Simulation summary

According to MN15, a neutral In-on-K antisite (site 1 of 2) in K2InBiCl6 [R3] (30-atom cell) has a calculated largest gap near E$_F$ of 4.483 eV and a calculated energy separation between the highest filled and lowest empty states of 4.483 eV.

At the HSE06+D3(BJ) level, vanadium at the Pt position in 1T-platinum disulphide [P-3m1, trigonal] (dopant: V, 16.7%) (remark: doubtful: the moment doesn't fit the electron count, so bands are partly filled on this k-mesh) shows a calculated largest gap near E$_F$ of 0.707 eV, a calculated energy separation between the highest filled and lowest empty states of 0.000 eV, a net spin magnetisation per cell of 1.444 μB and a largest on-site spin moment of 1.823 μB. In experiments on undoped PtS2 (P-3m1), the band gap is 0.95 eV.

At the LMBJ level, Mg$_3$HfTi$_2$N$_6$ [C2/m, monoclinic] shows a calculated largest gap near E$_F$ of 1.459 eV and a calculated energy separation between the highest filled and lowest empty states of 1.459 eV.

According to LDA, a neutral Na-on-La antisite (site 1 of 2) in NaLa2TaO6 [R3] (30-atom cell) (remark: doubtful: the cell, or its vacuum, may be too small for this result) has a calculated largest gap near E$_F$ of 3.424 eV and a calculated energy separation between the highest filled and lowest empty states of 0.247 eV.